Within r2SCAN+rVV10, CoCp(CO)2 adsorbed on fluorinated monoclinic ZrO2(-111), with 18.0 F per nm² (coverage 0.75 per nm², intact) (remark: the surface is metastable, as it has a lower form; a bond of the surface opens) is found to have a shortest bond from adsorbate O to surface Zr of 2.39 Å, a largest change in Co-C bond length on adsorption of -0.041 Å, a largest change in C-O bond length on adsorption of 0.026 Å and a largest change in C-C bond length on adsorption of 0.015 Å.